DFT results

Task: estimate the DFT (r2SCAN) result for the (11-2) surface of Y₅Ge₂O₁₂ (space group #12) (O termination above GeO₄, O and 5 Y).
Answer: displacement of surface oxygen atoms away from the middle of the slab -0.03 Å

Task: estimate the hybrid DFT (HSE06) result for S on O's site next to S on O's site in monoclinic HfO2 (space group P21/c) (remark: a level of S_O–S_O may be missing).
Answer: metastable (+2/+1) defect level above the top of the valence band 2.66 eV, metastable (+2/+1) defect level below the bottom of the conduction band 3.03 eV, metastable (+1/0) defect level above the top of the valence band 2.26 eV and metastable (+1/0) defect level below the bottom of the conduction band 3.43 eV

Task: estimate the r2SCAN with HSE06 band edges result for nitrogen incorporated on the oxygen sublattice in double perovskite Sr₂MgUO₆ (crystallographic site 4e at (0.18, 0.21, 0.46), synthesis conditions most favoring the defect) (remark: further charges may be stable).
Answer: energy of formation for net charge +3 with the electron chemical potential at the VBM 0.67 eV, energy of formation for net charge +2 with the electron chemical potential at the VBM 1.06 eV, energy of formation for net charge +1 with the electron chemical potential at the VBM 2.42 eV, energy of formation for net charge 0 with the electron chemical potential at the VBM 3.76 eV and energy of formation for net charge -1 with the electron chemical potential at the VBM 5.69 eV

Q: What does DFT (r2SCAN) give for the (100) surface of CaMoO₄ (space group #141) (O termination above CaMoO₂, from the bulk band edges)?
A: The valence band maximum below the vacuum level is 8.15 eV.